Simulation summary

DFT (PBE) predicts that SrPt2Ge2 (I4/mmm, #139) has a magnetic moment of 0.00 Bohr magnetons per atom.
r2SCAN meta-GGA gives Ta4CoP (P4/mcc, #124) a magnetic moment of 0.00 Bohr magnetons per atom.